Calculated properties

| Crystal | Symmetry | Theory | Average volume per atom [Å3/atom] |
|---|---|---|---|
| triclinic Ag6CdHg2Sn3S6Se6 | P1 | HSE06 | 26.6 |
| monoclinic Li2NiO3 | C2/m | PBEsol | 7.9 |
| tetragonal Ca4GeTe5 | I4 | r2SCAN | 31.9 |
| tetragonal ZrTi2Nb2N5 | I4mm | PET-OMAD-S (machine-learned potential) | 10.4 |